Simulation summary

pristine copper (111) substrate, surface Cu atom (bonded to H and 9 Cu; level with the adsorbate-free surface's top heavy atom; one of 2 alike) beside reacted AlH3(NMe3) (split into C3H11AlN (on Cu) and H (on Cu)), at a coverage of 1.14/nm²; r²SCAN on r²SCAN+rVV10 geometries (remark: other products may be lower); Bader charge on Cu in the ground state: 0.07 e; Bader charge of Cu with the core hole (hole charge included): 0.56 e; range of initial-state Cu 2p3/2 core-level shifts among like atoms (max − min): 0.14 eV